{"formula": "single O vacancy near where noncrystalline Al2O3 meets the (11-20) face of ZnO", "case": "at a depth of 5.3 Å in amorphous Al2O3 from interface 2, 3-fold coordinated by Al", "xc": "HSE06", "remark": "one site in one model; a metastable level; this method missed its lab check", "E(+1/0) − EV, with EV of ZnO [eV]": 2.50, "(+1/0) charge transition level below the CBM of ZnO [eV]": 0.03, "Fermi level above the amorphous Al2O3 VBM at which charge states +1 and 0 have equal formation energy [eV]": 2.75, "trap level (+1/0) below EC of a-Al2O3 [eV]": 2.68}